According to TASK, a near-interface oxygen vacancy in the Al$_2$O$_3$/In-terminated InP(001) stack (2.5 Å into the amorphous Al2O3 from interface 1, the upper cation-terminated (001) face of InP against Al2O3, at a site bonded to 3 Al) (remark: one site in one model; shallow levels aren't counted; includes a wider rearrangement of the stack; a lower structure may be missing) has a q (E$_{VBM}$ ≤ E$_F$ ≤ E$_{CBM}$, InP) of 2 e.